First-principles data

the reaction Ni(CH2CHCH2)2* → Ni(CH2CHCH2)* + CH2CHCH2* on Ni/Si-terminated NiSi(111) precovered with 1.7 CH2CHCH2 per nm², 1.16 nm² cell by rev-vdW-DF2 (remark: the layer rearranges into a higher form than its reference, and a lower one may exist) => TS Ni···C distance (bond cleavage) 2.78 Å, transition-state imaginary-mode wavenumber with immobile slab atoms, sign dropped 152 cm⁻¹, net adsorbate charge at the transition state from Bader analysis -1.77 e, ΔZPE‡ (forward) -0.03 eV
elementary step Ni(CO)$_4$* → Ni(CO)$_3$* + CO* on NiAl(110) (Al/Ni termination) precovered with 10.7 H per nm², 0.94 nm² cell by rev-vdW-DF2 (remark: the saddle has no imaginary mode on a rigid slab; the layer rearranges into a higher form than its reference, and a lower one may exist) => TS Ni···C distance (bond cleavage) 3.08 Å, net adsorbate charge at the transition state from Bader analysis -1.26 e, ΔZPE‡ (forward) -0.02 eV